crystal, symmetry, case, functional, vacancy-induced change in total magnetic moment [Bohr magnetons]
mercury cadmium selenide (Hg2CdSe3), Cc, neutral Se vacancy, r2SCAN+rVV10, 0.00
calcium beryllium oxide (CaBeO2), P3_121, neutral O vacancy, r²SCAN, 0.00
Ga5As3Te3, Cm, neutral Ga vacancy, r²SCAN, 0.00
manganese platinum zinc germanide (Mn4Pt10ZnGe), P2/m, neutral Mn vacancy, r²SCAN, 4.67